Calculated properties

- monoclinic C10H6O6 [C2/c], at a pressure of 3 GPa: DFT-LDA mean electron mass 2.47 electron masses
- C7H5NO5 [P-1]: vdW-DF-cx mean electron mass 3.87 electron masses
- hexagonal CsS2Sc [P63/mmc], at a pressure of 1 GPa: DFT (PBEsol) mean electron mass 0.51 electron masses
- cubic Bi2Ge2O7 [Fd-3m], uniaxial strain ε = -1.2% along [001]: hybrid DFT (HSE06) mean electron mass 0.45 electron masses
- monoclinic Al2N5Sc2Y [C2/m]: DFT (PBEsol) (remark: doubtful) mean electron mass 0.36 electron masses
- ordered In0.75Ga0.25Te, two-dimensional crystal, +0.75% uniaxial strain along the shortest lattice vector: DFT (r2SCAN) mean electron mass 0.20 electron masses
- tetragonal F5GeK2NaO [I4mm], (110) biaxial strain, ε = +2.25%: DFT (PBEsol) mean electron mass 0.57 electron masses
- C7H3F2N [P21/m], at 4 GPa: HSE06+D3(BJ) (remark: doubtful) mean electron mass 1.86 electron masses